First-principles data

(2,4-dimethylpentadienyl)(ethylcyclopentadienyl)ruthenium adsorbed on amorphous SiO2 with 4.1 Si-CH3 per nm² (coverage 0.69 per nm², intact) was studied in rev-vdW-DF2//r2SCAN+rVV10 (remark: not checked against measurements; one small patch, and a learned potential made the glass), where its adsorption energy, negative when adsorption is favourable equals -0.63 eV.